Simulation summary

DD-PBE0 run on N on O's site in amorphous In-Ga-Zn oxide (In:Ga:Zn = 1:3:2), at an O site originally bonded to Ga at 1.86 Å, Ga at 1.87 Å, Ga at 2.19 Å, In at 2.30 Å, Fermi level at the conduction band minimum, against ½N2 and ½O2 (remark: a learned potential made the glass; not checked against measurements, and a related check on crystals missed; one site in one model) finished: E_form, charge state -1 = 3.11 eV